DFT results

tetragonal NbMoCo₆ [P4/mmm] by RPBE -> magnetic moment 0.2 μB per atom
rhombohedral LuAl₃O₆ [R3] by DFT-PBE -> lattice constant a 5.052 Å, lattice constant c 13.42 Å, density 5.910 g/cm³, mean distance to the nearest neighbour 1.921 Å, shortest distance from Lu to its first shell of neighbours 2.133 Å, longest distance from Lu to its first shell of neighbours 2.364 Å
orthorhombic PtNi₃ [Cmmm] by PW91 -> density of states within about 0.2 eV of the Fermi level 1.559 states/eV per atom, mean Fermi velocity 2.477 10⁵ m/s, spin polarisation near the Fermi level -70.28 %, largest spin moment on one atom 0.747 μB
SiGe [Pm] by DFT-PBEsol -> volume 21 Å³ per atom
FeCo4Ni [P3m1], +0.5% biaxial strain in the (0001) plane by DFT-PBEsol -> lattice constant a 2.477 Å, lattice constant c 12.03 Å, density 9.096 g/cm³, mean distance to the nearest neighbour 2.443 Å, shortest distance from Co to its first shell of neighbours 2.428 Å, longest distance from Co to its first shell of neighbours 2.515 Å
trigonal ReVAsP [P3m1], external pressure of 1.5 GPa by DFT-PBEsol -> lattice constant a 3.165 Å, lattice constant c 6.462 Å, density 10.16 g/cm³, mean distance to the nearest neighbour 2.388 Å, mean distance from the Re site to its 6 nearest neighbours 2.478 Å
CrReO6 [P4/mmm], at 10 GPa by DFT-PBE -> lattice constant a 3.657 Å, lattice constant c 7.288 Å, density 5.694 g/cm³, mean distance to the nearest neighbour 1.825 Å, change in volume -4.227 %
orthorhombic In₂AlAsSb₂ [Imm2] by DFT-PBE -> volume 32 Å³ per atom